Simulation summary

Formula  Symmetry  Case  Theory  Calculated bandgap [eV]
monoclinic Ag2CdSiSe2S2  Pc  -  sX-LDA  1.57
rhombohedral CaMgPH  R-3m  -  HSE06  2.05
rhombohedral indium aluminum antimonide (In2Al3Sb5)  R3m  -  HSE06  1.25
triclinic InPS2Se2  P1  -  B1WC  2.97
LiLaRhSb  F-43m  -  mBEEF  0.86
BiAsO4  Pbcn  -  RS-DDH+SOC  3.99
tetragonal indium bismuth antimonide (In4BiSb3)  I4mm  -  HSE06+D3(BJ)  0.00
BaCdOPo  P63mc  +2.25% biaxial strain in the (10-10) plane  PBEsol  0.52